DFT results

formula	space group	method	result
CeInOSe$_2$	P4/nmm	r2SCAN	O NQCC (absolute value) 0.324 MHz; highest O NQR frequency 0.096 MHz
SrOs$_2$F$_{11}$ (strontium osmium fluoride)	I4/mcm	r2SCAN	Os NQCC (absolute value) 369 MHz; highest Os NQR frequency 211 MHz
NiIrO$_4$ (nickel iridium oxide)	Cmmm	r2SCAN+U	Ir NQCC (absolute value) 572 MHz; highest Ir NQR frequency 325 MHz
Ba2Au3Ga6	P-62m	r2SCAN	Au NQCC (absolute value) 47.9 MHz; highest Au NQR frequency 25.5 MHz
intermetallic La$_6$RuIrAu$_2$	P2$_1$/c	r2SCAN	Ir NQCC (absolute value) 201 MHz; highest Ir NQR frequency 106 MHz; EFG V$_{zz}$ (Au) -9.68 ×10²¹ V/m²; EFG asymmetry parameter η at the Au site 0.61; Au NQCC (absolute value) 128 MHz; highest Au NQR frequency 67.9 MHz
La$_2$Ni$_3$IrAs$_4$ (lanthanum nickel iridium arsenide)	P-4m2	r2SCAN	Ir NQCC (absolute value) 258 MHz; highest Ir NQR frequency 129 MHz
LaAuGe (lanthanum gold germanide)	P6$_3$mc	r2SCAN	Au NQCC (absolute value) 569 MHz; highest Au NQR frequency 284 MHz
Ag$_2$PbOsCl$_8$ (silver lead osmium chloride)	P2/m	r2SCAN+rVV10	Os NQCC (absolute value) 332 MHz; highest Os NQR frequency 183 MHz
LiSr2OsN4	P21/m	r2SCAN	Os NQCC (absolute value) 333 MHz; highest Os NQR frequency 170 MHz
intermetallic VRu$_2$Pt	P4/mmm	r2SCAN	Ru NQCC (absolute value) 12.6 MHz; highest Ru NQR frequency 3.34 MHz; EFG V$_{zz}$ (Pt) -3.66 ×10²¹ V/m²; EFG asymmetry parameter η at the Pt site 0.00
CaAuSb (calcium gold antimonide)	P6$_3$/mmc	r2SCAN	Au NQCC (absolute value) 467 MHz; highest Au NQR frequency 234 MHz
intermetallic BaAuInAl$_2$	I4mm	r2SCAN	Au NQCC (absolute value) 50.9 MHz; highest Au NQR frequency 25.5 MHz
intermetallic Mg$_2$AuZn	P4/mmm	r2SCAN	Au NQCC (absolute value) 43.7 MHz; highest Au NQR frequency 21.9 MHz
intermetallic VMnCoIr	Pmmm	r2SCAN	Mn NQCC (absolute value) 8.59 MHz; highest Mn NQR frequency 2.28 MHz
Rb3HgNi2F9	P-3m1	r2SCAN+U	Ni NQCC (absolute value) 0.047 MHz; highest Ni NQR frequency 0.024 MHz
intermetallic Ba$_5$SrPd	Immm	r2SCAN	Pd NQCC (absolute value) 89.3 MHz; highest Pd NQR frequency 26.8 MHz